FeNi6Pt in P4/mmm by PET-OMat-S (machine-learned potential) -> V/N 11.6 Å3/atom
Ni5CuSn6 in P-3m1 by MS2 -> V/N 16.8 Å3/atom
CrNbS4 in P-6m2 by DFT (LDA) (remark: doubtful) -> V/N 16.5 Å3/atom
double perovskite LiO6ReSr2 in Fm-3m by DFT (r2SCAN) -> V/N 12.1 Å3/atom
BrClCs2 in C2/m by DFT-PBE -> V/N 47.3 Å3/atom
Al3Ga5S8 in P3m1 by PBE+D3(BJ) -> V/N 21.4 Å3/atom
BeZnSeTe in P3m1 by optB88-vdW -> V/N 23.2 Å3/atom
AgF4P in Cmmm by PET-MAD-S 1.6 (machine-learned potential) -> V/N 14.9 Å3/atom